Simulation summary

Tl$_{3}$PaV$_{2}$S$_{6}$ (C2/m, monoclinic)
functional: r2SCAN
effective mass of holes at 5° to the c-axis: 3.0 m₀
hole mass 5° off the bc-plane normal: 11 m₀
effective mass of holes in the b direction: 17 m₀

Y$_{4}$Mg$_{5}$Ag (C2/m, monoclinic)
functional: r2SCAN
daylight transmittance of a 10 nm film: 31 %
spectral extent of optical hyperbolicity: 0.00 eV
average imaginary part of the interband relative permittivity (800–2500 nm): 33

C$_{9}$H$_{10}$HoN$_{3}$O$_{9}$ (P$\bar{1}$, triclinic)
functional: HSE06
remark: 4f levels left out
calculated bandgap energy: 4.26 eV

Sc$_{2}$ZnGa$_{9}$ (P4/mmm, tetragonal)
functional: r2SCAN
ρλ along the worst axis: 12.1 ×10⁻¹⁶ Ω m²

Sr2Pd4Ga3Sb (P-4m2)
functional: r2SCAN
4d-projected electron count per Pd site in the occupied bands: 9.4
occupied Pd 4d band center relative to the Fermi level: -3.33 eV
4s-projected electron count per Ga site in the occupied bands: 1.4
occupied Ga 4s band center relative to the Fermi level: -6.37 eV
4p-projected electron count per Ga site in the occupied bands: 2.2
occupied Ga 4p band center relative to the Fermi level: -2.68 eV

Y4CuZn2Al (R-3m)
functional: r2SCAN
plasma frequency: 3.55 eV
v$_{F}$,rms: 3.92 ×10⁵ m/s
ρ$_{0λ}$ product: 16.2 ×10⁻¹⁶ Ω m²
minimum unscreened plasma frequency: 3.54 eV
largest principal value of ω$_{p}$: 3.55 eV
figure of merit ρλ along the optimal transport axis: 15.9 ×10⁻¹⁶ Ω m²

Pr$_{5}$Ni$_{6}$In$_{11}$ (Cmmm, orthorhombic)
functional: r2SCAN
nearest-neighbour Ni–Ni distance: 2.43 Å
nearest-neighbour bond length d(Ni–In): 2.58 Å
nearest-neighbour bond length d(Pr–Ni): 2.88 Å

Zr$_{4}$C$_{2}$P (Cmcm, orthorhombic)
functional: r2SCAN
color coordinate L*: 70
a*: 2
b* coordinate in CIELAB colour space: 0.00
CIELAB chroma: 2